1. Mg2Pb2SnS5 (magnesium lead tin sulfide) (R3m): HSE06 electron effective mass 0.32 m_e
2. RbAg2RhF6 (R-3): WC electron effective mass 0.54 m_e
3. Li-Zr-Pd-Ga compound LiZrPdGa (F-43m): WC electron effective mass 1.07 m_e
4. HfRuI6 (P-31m): LDA electron effective mass 1.17 m_e
5. Rb2BiSbO4 (C2): MS0 electron effective mass 1.01 m_e
6. Fr2Ag3I2Br3 (C2/m): PBEsol electron effective mass 0.26 m_e
7. ordered Ba0.75Ca0.25Se (Cmmm): GLLB-SC (remark: doubtful) electron effective mass 0.44 m_e
8. Al3PAs2 (Imm2): PBEsol+D3(BJ) (remark: doubtful) electron effective mass 0.31 m_e
9. Na3VO8 (sodium vanadium oxide) (I-42m): PBEsol electron effective mass 2.70 m_e
10. GaAl4BN6 (Cm): PBEsol+D3(BJ) electron effective mass 0.32 m_e
11. YAgOSe (P4/nmm): rMS-RPBEl electron effective mass 0.23 m_e
12. Na2Mg2Si2O7 (P-31m): TM electron effective mass 0.42 m_e
13. K4IBrCl2F4 (Amm2): TASK (remark: doubtful) electron effective mass 6.51 m_e
14. ScLiO2 (R-3m): mBJ electron effective mass 1.80 m_e
15. CsInS2 (cesium indium sulfide) (I-4m2): PBEsol electron effective mass 0.23 m_e
16. AlGaS3 (Cc): PBEsol electron effective mass 0.28 m_e